DFT results

According to SevenNet-0 (machine-learned potential), a neutral V_Br center in Na6O2BrCl (Fm-3m) (40-atom supercell, referenced to the pure elements) has a ΔEf of 3.23 eV.
At the DFT-PBE level, a neutral Si vacancy (next to 4 Ni) in CoNi4Si10 (Immm) (30-atom cell, from the pure elements) shows a ΔEf of 0.97 eV.